Computed values

[r²SCAN] amorphous In-Ga-Zn oxide (In:Ga:Zn = 3:1:1), Ga atom (bonded to 4 O; 3.53 Å from the defect) at interstitial H (charge +1; as a hydroxyl; nearest metals Zn at 2.5 Å, In at 2.7 Å, Zn at 2.7 Å, In at 2.8 Å and Zn at 2.8 Å) (remark: such values missed their lab check; a learned potential made the glass): quadrupole interaction constant C_Q of the ⁷¹Ga nucleus = 16.3 MHz, electric field gradient asymmetry parameter = 0.55
[HSE06 on r²SCAN geometries] amorphous InGaZnO4 (cooled at 3 K/ps), Ga atom (bonded to 4 O; 3.54 Å from the defect) at an O vacancy (charge 0; the missing O was bonded to 3 In; nearest metals In at 1.7 Å, In at 2.1 Å, In at 2.4 Å, Ga at 2.9 Å and Ga at 3.5 Å) (remark: such values missed their lab check; a learned potential made the glass; the sign means little, as η is near 1): quadrupole interaction constant C_Q of the ⁷¹Ga nucleus = 23.1 MHz
[HSE06 on r²SCAN geometries] amorphous Ga2O3, Ga atom (bonded to 5 O; 2.92 Å from the defect) at interstitial H (charge -1; as H on metal; nearest metals Ga at 1.5 Å, Ga at 2.7 Å, Ga at 2.9 Å, Ga at 3.1 Å and Ga at 3.4 Å) (remark: such values missed their lab check; a learned potential made the glass; usually not the lowest form at this charge): quadrupole interaction constant C_Q of the ⁷¹Ga nucleus = 23.0 MHz
[HSE06 on r²SCAN geometries] amorphous In-Ga-Zn-O (In:Ga:Zn = 1:3:2), Ga atom (bonded to 4 O; 3.81 Å from the defect) at an O vacancy (charge 0; the missing O was bonded to 2 In, 1 Ga and 1 Zn; nearest metals In at 1.8 Å, In at 1.9 Å, Ga at 2.2 Å, Zn at 2.5 Å and Ga at 3.6 Å) (remark: such values missed their lab check; a learned potential made the glass): quadrupole interaction constant C_Q of the ⁷¹Ga nucleus = 9.9 MHz
[HSE06 on r²SCAN geometries] amorphous In-Ga-Zn-O (In:Ga:Zn = 2:1:2), Ga atom (bonded to 4 O at 1.81 to 1.88 Å), quenched structure 2, no defects (remark: such values missed their lab check; a learned potential made the glass): quadrupole interaction constant C_Q of the ⁷¹Ga nucleus = -12.1 MHz
[HSE06 on r²SCAN geometries] amorphous In-Ga oxide (In:Ga = 1:2), Ga atom (bonded to 5 O; 3.97 Å from the defect) at an O vacancy holding two H (charge 0; as two H on metals; the missing O was bonded to 4 Ga; nearest metals Ga at 1.6 Å, Ga at 2.1 Å, Ga at 2.3 Å, Ga at 2.3 Å and Ga at 3.2 Å) (remark: such values missed their lab check; a learned potential made the glass): quadrupole interaction constant C_Q of the ⁷¹Ga nucleus = -19.1 MHz
[LAK on r²SCAN geometries] amorphous indium gallium oxide with an atomic In:Ga ratio of 1:1, Ga atom (bonded to 4 O; 3.48 Å from the defect) at an O vacancy holding two H (charge +2; as one H on metal and a hydroxyl; the missing O was bonded to 1 In and 2 Ga; nearest metals In at 2.0 Å, Ga at 2.2 Å, Ga at 2.2 Å, Ga at 3.2 Å and In at 3.3 Å) (remark: such values missed their lab check; a learned potential made the glass; the structure isn't a minimum in HSE06): quadrupole interaction constant C_Q of the ⁷¹Ga nucleus = -18.9 MHz
[LAK on r²SCAN geometries] amorphous In-Ga-Zn-O (In:Ga:Zn = 2:1:1), Ga atom (bonded to 5 O; 2.79 Å from the defect) at interstitial H (charge +1; as a hydroxyl; nearest metals In at 2.6 Å, Ga at 2.6 Å, In at 2.7 Å, Ga at 2.8 Å and In at 2.8 Å) (remark: such values missed their lab check; a learned potential made the glass): quadrupole interaction constant C_Q of the ⁷¹Ga nucleus = 11.9 MHz